When tetragonal Ga₂InP₃ (space group I-4m2, No. 119) (-1.2% strain applied along the [100] axis) is calculated with DFT (PBEsol), the electron effective mass is 0.10 electron masses. We ran DFT (PBE) on GeHf2O6 (space group C2) and found that its electron effective mass is 0.63 electron masses. We ran optB88-vdW on monoclinic SnMgO₂ (space group Pm, No. 6) (P = 7.5 GPa) and found that its electron effective mass is 0.51 electron masses. When hexagonal MoWS₂Se₂ (space group P-6m2, No. 187) is calculated with PBE+D3(BJ), the electron effective mass is 0.63 electron masses. We ran r2SCAN+rVV10 on a sheet of titanium dibromide (uniaxial Δa/a0 = -1.2%, with a the shortest lattice vector) and found that its electron effective mass is 1.06 electron masses. When orthorhombic K₂SeOF₄ (space group Cmcm, No. 63) is calculated with DFT (r2SCAN), the electron effective mass is 2.54 electron masses. We ran DFT (PBE) on rhombohedral Al₄P₃As (space group R3m, No. 160) (+2.25% shear deformation between [1-100] and [0001]) and found that its electron effective mass is 0.33 electron masses. We ran PBE+D3(BJ) on monoclinic Zn₃CdO₄ (space group Cm, No. 8) (+2% [100] uniaxial strain, lateral dimensions fixed) and found that its electron effective mass is 0.09 electron masses. When rutile tin dioxide (space group P4₂/mnm, No. 136) is calculated with LAK, the electron effective mass is 0.22 electron masses. In the lab, SnO2 (P42/mnm) shows an electron mass of 0.3 m_e (density-of-states). We ran DFT (PBE) on rhombohedral Fe₃InO₆ (space group R3, No. 146) (remark: doubtful) and found that its electron effective mass is 3.39 electron masses. We ran rev-vdW-DF2 on orthorhombic SnSiTe₂F₂ (space group Pmn2₁, No. 31) and found that its electron effective mass is 0.43 electron masses. We ran DFT (PBE) on tetragonal SnSiO₄ (space group I4₁md, No. 109) (+1% strain applied along the [001] axis) and found that its electron effective mass is 0.26 electron masses. We ran DFT (PBE) on LuGa3O6 (space group Cm) (+2.4% biaxial strain in the (010) plane, other dimensions held) and found that its electron effective mass is 0.25 electron masses. We ran DFT (PBEsol) on monoclinic Bi₄PO₄I (space group C2/m, No. 12) (remark: doubtful: the gap is so narrow that the bands may be inverted) and found that its electron effective mass is 0.13 electron masses. When rhombohedral Zn₅STe₄ (space group R3m, No. 160) is calculated with DFT (LDA), the electron effective mass is 0.11 electron masses. We ran DFT (r2SCAN) on tetragonal MoWO₆ (space group P4cc, No. 103) ((001) biaxial strain, ε = -0.75%) (remark: doubtful) and found that its electron effective mass is 0.30 electron masses.